compound  space group  method  remark  result
trigonal Cu$_{2}$Co$_{3}$O$_{5}$  P3m1  r²SCAN  -  cell volume per atom 10.1 Å3/atom
orthorhombic Co$_{2}$Ni  Cmcm  r²SCAN  -  cell volume per atom 10.6 Å3/atom
orthorhombic Mg$_{2}$CoSe$_{3}$  Cmc2$_{1}$  r²SCAN  -  cell volume per atom 24.8 Å3/atom
tetragonal Cu$_{2}$MnCl$_{4}$  I$\bar{4}$2m  HSE06  the magnetic order is undecided  total magnetic moment per atom 0.71 μB/atom